Crystal & Space group & Case & Method & Remark & ΔE_sub [eV] \\
\hline
cubic Cu₃AsS₄ & P4̄3m & Fe-on-Cu substitution, site fraction 1/12 & HSE06 hybrid DFT & - & -0.51 \\
TaMoSi & P-62m & Mn substituting for Mo, 1 in 9 & DFT (PBEsol) & - & 0.00 \\
tetragonal TiRuIrSn & I4̄m2 & Al-on-Sn substitution, site fraction 1/8 & AM05 & doubtful: it includes the strain energy of another functional's geometry & -1.14 \\
cubic Li₃Tl & Fm3̄m & Ge-on-Tl substitution, site fraction 1/8 & r2SCAN meta-GGA & - & -0.34 \\
trigonal Ti₂HfCN₂ & P3̄m1 & S-on-N substitution (site 3 of 3), site fraction 1/16 & MACE-MPA-0 (machine-learned potential) & - & 2.64 \\
monoclinic ordered K₁.₅Na₀.₅AuSb & Pm & Pb-on-Au substitution, site fraction 1/8 & r2SCAN+rVV10+SOC & doubtful: it includes the strain energy of another functional's geometry & 0.95 \\
rhombohedral GeSi₃C & R3m & Co-on-Si substitution (site 3 of 6), site fraction 1/18 & r2SCAN+rVV10 & - & 0.35 \\
orthorhombic Cu₂HgGeS₂Te₂ & Fmm2 & Mg-on-Cu substitution, site fraction 1/8 & DFT (PBEsol) & - & -1.21 \\
orthorhombic CdZn₂Te₃ & C222₁ & Ga-on-Zn substitution (site 2 of 2), site fraction 1/8 & r2SCAN+D3(BJ) & - & 1.19 \\
tetragonal Ba₂IrO₄ & I4/mmm & Br-on-O substitution (next to 1 Ir), site fraction 1/20 & DFT (PBEsol) & - & 2.15 \\
ilmenite-type LN & R3̄ & Ir-on-Li substitution, site fraction 1/8 & DFT-LDA & doubtful: it includes the strain energy of another functional's geometry & 6.63 \\
ZrIr2 & I41/amd & Ta substituting for Zr, 1 in 8 & PET-MAD-S 1.6 (machine-learned potential) & - & 0.44 \\
rhombohedral YB & R3̄m & Ga-on-B substitution, site fraction 1/14 & PET-MAD-S 1.6 (machine-learned potential) & - & 0.70 \\
monoclinic YCrO₄F & C2/m & S-on-O substitution (site 1 of 3), site fraction 1/16 & r2SCAN meta-GGA & - & 2.86 \\
spinel Mg₂VO₄ & - & Ni-on-vanadium substitution, site fraction 1/4 & DFT (PBEsol) & - & 4.26 \\
cinnabar-type cadmium(II) telluride & P3₁21 & Al-on-Cd substitution, site fraction 1/12 & r2SCAN+D3(BJ) & doubtful & 1.06 \\
cubic PbZn₃S₄ & P4̄3m & Al-on-Zn substitution, site fraction 1/12 & r2SCAN meta-GGA & - & 0.61 \\
9R-barium ruthenium trioxide & - & Na-on-Ba substitution (site 2 of 2), site fraction 1/6 & DFT (PBEsol) & - & 3.35 \\
orthorhombic Mg₅Pd₂Cu & Pbam & Ca-on-Mg substitution (13-fold site), site fraction 1/20 & DFT (PBEsol) & - & 0.43 \\
trigonal Zr₂Ti₃NbN₆ & P3m1 & Hf-on-Zr substitution (site 1 of 2), site fraction 1/8 & DFT-LDA & doubtful: it includes the strain energy of another functional's geometry & -0.07 \\
tetragonal SrZnBiF & P4/nmm & Se-on-Bi substitution, site fraction 1/8 & vdW-DF-cx & doubtful & -1.10 \\
tetragonal hafnium germanate & I4₁/a & Br-on-O substitution, site fraction 1/16 & DFT-LDA & doubtful: it includes the strain energy of another functional's geometry & 7.02 \\
ZrTa2AlC2 & P63/mmc & Hf substituting for Zr, 1 in 8 & HSE06 hybrid DFT & doubtful: it includes the strain energy of another functional's geometry & -0.03 \\
cubic LaPt₄Zn & F4̄3m & Cu-on-Pt substitution, site fraction 1/16 & r2SCAN meta-GGA & - & 0.47 \\
monoclinic CoAlSi & P2₁/m & Cu-on-Co substitution, site fraction 1/12 & HSE06 hybrid DFT & - & 0.95 \\
chalcopyrite zinc tin diphosphide & - & Pd-on-Zn substitution, site fraction 1/8 & DFT (PBEsol) & doubtful & 0.68 \\
Na2BaMgP2O8 & P-3 & S substituting for O (5-fold site), 1 in 24 & vdW-DF-C09 & doubtful: it includes the strain energy of another functional's geometry & 3.19 \\
triclinic ZnAs₂F₁₂ & P1̄ & Br-on-F substitution (site 6 of 6), site fraction 1/36 & mBEEF & doubtful: it includes the strain energy of another functional's geometry & 2.81 \\
monoclinic Sr₇In₃O₂ & P2/m & Sn-on-In substitution (next to 2 In and 10 Sr), site fraction 1/6 & MS-B86bl & doubtful: it includes the strain energy of another functional's geometry & -0.49 \\
Sr2SnSe4 & Ama2 & Bi substituting for Se (4-fold site), 1 in 16 & HSE06 hybrid DFT & doubtful: it includes the strain energy of another functional's geometry & 2.80 \\
tetragonal CaYIn₆ & P4/mmm & La-on-Y substitution, site fraction 1/4 & r2SCAN+SOC & doubtful: it includes the strain energy of another functional's geometry & -0.16 \\
double perovskite Ca₂ScSbO₆ & - & Sn-on-Sb substitution, site fraction 1/4 & DFT (PBEsol) & - & 1.88 \\